## SrZn11 (space group I41/amd)
r2SCAN results
formation energy per atom: -0.20 eV atom⁻¹

## Ba₂IrCuS₄O₂ (space group C2/m, No. 12)
LDA results
remark: doubtful: it includes the strain energy of another functional's geometry
formation energy per atom: -1.39 eV atom⁻¹

## CaLaPTe (space group R3m)
PBEsol results
formation energy per atom: -1.56 eV atom⁻¹

## CrMnSb₂O₈ (space group Cmmm, No. 65)
HSE06 results
remark: not the ground state; doubtful: it includes the strain energy of another functional's geometry
formation energy per atom: -1.71 eV atom⁻¹

## Ge8S3SeTe4 (space group Cm)
optPBE-vdW results
remark: doubtful: it includes the strain energy of another functional's geometry
formation energy per atom: -0.16 eV atom⁻¹

## β-niobium hemicarbide
PET-MAD-S 1.6 (machine-learned potential) results
formation energy per atom: -0.60 eV atom⁻¹
experimental value: Nb2C (phase not stated): formation enthalpy = -45.4 kcal/mol (298 K)

## MgNi2Pd2Ag4 (space group Immm)
PBEsol results
formation energy per atom: -0.04 eV atom⁻¹

## Ca2MgS3 (space group Immm)
optB88-vdW results
formation energy per atom: -2.18 eV atom⁻¹

## Pd₅S₂ (space group C2/c, No. 15)
r2SCAN results
formation energy per atom: -0.26 eV atom⁻¹

## Sc₂PBi (space group P6₃/mmc, No. 194)
r²SCAN+SOC results
remark: doubtful: it includes the strain energy of another functional's geometry
formation energy per atom: -1.25 eV atom⁻¹

## ScHfAg (space group Pnma)
r²SCAN+D3(BJ)-ATM results
formation energy per atom: -0.09 eV atom⁻¹

## ScRu₃Sn₂ (space group P3̄m1, No. 164)
r2SCAN results
formation energy per atom: -0.45 eV atom⁻¹

## Y₃CuAl₅ (space group P6̄2m, No. 189)
LDA results
remark: doubtful: it includes the strain energy of another functional's geometry
formation energy per atom: -0.51 eV atom⁻¹

## SrPb₃Zr₄Se₁₂ (space group Pm, No. 6)
r2SCAN results
formation energy per atom: -1.37 eV atom⁻¹

## TaV₂Ni (space group Ama2, No. 40)
PBEsol results
formation energy per atom: -0.11 eV atom⁻¹

## In₅NP₃As (space group R3m, No. 160)
WC results
remark: doubtful: it includes the strain energy of another functional's geometry
formation energy per atom: -0.07 eV atom⁻¹